- orthorhombic VCoNaO4 (space group Cmcm): r2SCAN largest local spin magnetic moment μ_spin 2.670 Bohr magnetons